DFT results

1. monoclinic Mg2PtAg2Pd in Pm: HSE06 (remark: doubtful: it includes the strain energy of another functional's geometry) mixing energy relative to Mg2PtPd3 and Mg2PtAg3 in the Cmmm structure -21.52 meV per atom
2. monoclinic Mg4Pt2Ag5Pd in Cm: HISS (remark: doubtful: it includes the strain energy of another functional's geometry) mixing energy relative to Mg2PtPd3 and Mg2PtAg3 in the Cmmm structure -7.516 meV per atom